| Crystal | Space group | Functional | Result | measured |
|---|---|---|---|---|
| FeMnI4 | #112 | r2SCAN+U+rVV10 | saturation magnetic polarisation Js 0.051 T | - |
| Zr2TeSe2 | #71 | r2SCAN+rVV10 | volume per atom 24.9 Å3/atom | - |
| SnMg2Rb3Br9 | #164 | r2SCAN+rVV10 | ab-plane effective electron mass 0.31 m₀; electron m* (∥ c) 0.45 m₀ | - |
| Ir3NbTa2 | #74 | DFT (r2SCAN) | bulk modulus B 278 GPa | - |
| Zn3RuZr2 | #166 | DFT (r2SCAN) | reflectance (λ = 450 nm) 53 %; reflectance (λ = 550 nm) 56 %; reflectance (λ = 633 nm) 56 %; reflectance (λ = 650 nm) 55 % | - |
| natron (Na2CO3·10H2O) | - | r2SCAN+rVV10 shifted to the HSE06 gap | n(0) 1.44; high-frequency dielectric constant ε∞ 2.07; refractive index at a wavelength of 589 nm 1.45; Δn (long-wavelength limit) 0.033; optical birefringence at 589 nm 0.035; V-number 78 | refractive index 1.425 (natron, at 589 nm) |
| CrMoNb2 | #74 | DFT (r2SCAN) | Cr NQCC (absolute value) 1.30 MHz; highest pure quadrupole resonance frequency of chromium 0.651 MHz | - |
| Ti3NSe | Cmcm | DFT (r2SCAN) | modulus of rigidity (G) 85.3 GPa; elastic modulus (E) 218 GPa; lateral contraction ratio ν 0.28; mass density 5.86 g/cm3; bulk modulus B 158 GPa; AU 0.45 | - |